| formula | method | index of refraction (n) | Δn |
|---|---|---|---|
| double perovskite Ba2O6SbY | r²SCAN, of the electrons alone, at long wavelengths | 1.990 | 0.000 |
| cubic double perovskite Ba2BiO6Y | r²SCAN, of the electrons alone, at long wavelengths | 2.080 | 0.000 |